At the r²SCAN level, ordered W0.75Mo0.25 (space group R-3m, rhombohedral) (+2.4% biaxial strain in the (11-20) plane) shows a density of states within about 0.2 eV of the Fermi energy of 0.442 states/eV per atom, an average band velocity magnitude at E_F of 7.791 10⁵ m/s, an energy difference ΔE with respect to the unstrained lattice of 28.80 meV/atom and a ⟨σ_∥⟩ (tension positive) of 11.57 GPa. According to GGA-PBE, Nb2Mo2CN3 (space group P2/m, monoclinic) (+2% uniaxial strain along [010]) has a density of states within about 0.2 eV of the Fermi energy of 0.276 states/eV per atom, an energy difference ΔE with respect to the unstrained lattice of 6.221 meV/atom and a uniaxial stress (tension positive) of 9.620 GPa. According to GGA-PBE, PdNi3GeSi3 (space group Pm) has a density of states within about 0.2 eV of the Fermi energy of 0.306 states/eV per atom. At the GGA-PBE level, Mn2FeCo (space group P4mm, tetragonal) (-1.5% biaxial strain in the (110) plane) shows a density of states within about 0.2 eV of the Fermi energy of 0.994 states/eV per atom, an average band velocity magnitude at E_F of 1.869 10⁵ m/s, a spin polarisation in the vicinity of the Fermi level of 54.94 %, a largest local magnetic moment (spin contribution) of 2.548 μ_B, an energy difference ΔE with respect to the unstrained lattice of 6.414 meV/atom and a ⟨σ_∥⟩ (tension positive) of -5.947 GPa. At the DFT-LDA level, CoAuCuIn (space group F-43m, cubic) (-1.2% biaxial strain in the (110) plane) shows a density of states within about 0.2 eV of the Fermi energy of 0.663 states/eV per atom, an average band velocity magnitude at E_F of 4.609 10⁵ m/s, a spin polarisation in the vicinity of the Fermi level of -17.41 %, a largest local magnetic moment (spin contribution) of 0.369 μ_B and an energy difference ΔE with respect to the unstrained lattice of 4.268 meV/atom. At the GGA-PBEsol level, SnCdSeTe (space group Cm, monoclinic) shows a density of states within about 0.2 eV of the Fermi energy of 0.141 states/eV per atom. At the DFT-LDA level, Mg3Sb2As2P2 (space group Cmm2, orthorhombic) (+1% uniaxial strain along [010]) shows a density of states within about 0.2 eV of the Fermi energy of 0.241 states/eV per atom. According to r2SCAN+rVV10, AgCuAl2 (space group P-6m2) (+3% biaxial strain in the (10-10) plane, other dimensions held) has a density of states within about 0.2 eV of the Fermi energy of 0.239 states/eV per atom, an energy difference ΔE with respect to the unstrained lattice of 21.45 meV/atom and a ⟨σ_∥⟩ (tension positive) of 7.138 GPa. According to PW91, ZrCoH3 (space group Cmcm, orthorhombic) has a density of states within about 0.2 eV of the Fermi energy of 0.495 states/eV per atom. At the GGA-PBEsol level, LiIrAu (space group Imma, orthorhombic) (-3.6% uniaxial strain along [100], other dimensions held) shows a density of states within about 0.2 eV of the Fermi energy of 0.359 states/eV per atom and a uniaxial stress (tension positive) of -13.32 GPa. At the SCAN level, Ge7C (space group P3m1, trigonal) (remark: doubtful) shows a density of states within about 0.2 eV of the Fermi energy of 0.066 states/eV per atom. According to GGA-PBE, Ti3Si3S2O2 (space group C2, monoclinic) (remark: doubtful) has a density of states within about 0.2 eV of the Fermi energy of 0.374 states/eV per atom. According to GGA-PBE, Nb3Pb (space group Pm-3n) (on the lattice of Nb3Al) (remark: doubtful: the average over energy may be far from the value at the Fermi level itself, and can even change the other way) has a density of states within about 0.2 eV of the Fermi energy of 1.275 states/eV per atom. According to GGA-PBEsol, Sr2GaAsN4 (space group P4mm, tetragonal) has a density of states within about 0.2 eV of the Fermi energy of 0.280 states/eV per atom. According to GGA-PBE, Ni6AlGe (space group P4/mmm, tetragonal) (+3.6% shear strain between [001] and [110]) has a density of states within about 0.2 eV of the Fermi energy of 0.828 states/eV per atom, a spin polarisation in the vicinity of the Fermi level of -38.45 %, a largest local magnetic moment (spin contribution) of 0.187 μ_B, an energy difference ΔE with respect to the unstrained lattice of 5.265 meV/atom and a τ_shear of 4.139 GPa. According to vdW-DF-cx, CaF2-type Al2Pt has a density of states within about 0.2 eV of the Fermi energy of 0.396 states/eV per atom and an average band velocity magnitude at E_F of 9.877 10⁵ m/s. At the GGA-PBEsol level, ordered Sn0.5Ge0.5 (space group F-43m, cubic) (remark: doubtful) shows a density of states within about 0.2 eV of the Fermi energy of 0.065 states/eV per atom. At the BLYP level, NbTa2Si6 (space group C222) (on the lattice of NbV2Si6) shows a density of states within about 0.2 eV of the Fermi energy of 0.352 states/eV per atom. At the revPBE level, Mn4FeNiB4 (space group C2/m, monoclinic) shows a density of states within about 0.2 eV of the Fermi energy of 0.654 states/eV per atom, a spin polarisation in the vicinity of the Fermi level of -0.93 % and a largest local magnetic moment (spin contribution) of 2.223 μ_B. According to GGA-PBEsol, IrCo2PdSi4 (space group Pm, monoclinic) has a density of states within about 0.2 eV of the Fermi energy of 0.280 states/eV per atom. According to GFN1-xTB (tight binding), TiPtS2Se2 (space group P-3m1, trigonal) (+3% biaxial strain in the (0001) plane, other dimensions held) (remark: doubtful: it relaxed to a cell whose proportions differ from the given one's by over 8%) has a density of states within about 0.2 eV of the Fermi energy of 0.766 states/eV per atom, an energy difference ΔE with respect to the unstrained lattice of 13.06 meV/atom and a ⟨σ_∥⟩ (tension positive) of 3.830 GPa. According to r²SCAN, Ag3Se2 (space group P-42_1m, tetragonal) (on the lattice of Cu3Se2) has a density of states within about 0.2 eV of the Fermi energy of 0.623 states/eV per atom. At the GGA-PBEsol level, Co3Si (space group P6_3/mmc, hexagonal) (spins alternating (0001) planes) shows a density of states within about 0.2 eV of the Fermi energy of 1.073 states/eV per atom, a largest local magnetic moment (spin contribution) of 0.002 μ_B and an energy relative to the ferromagnetically initialized state of -17.66 meV per Co atom. According to WC, PdCu3As2 (space group P-4m2) has a density of states within about 0.2 eV of the Fermi energy of 0.352 states/eV per atom.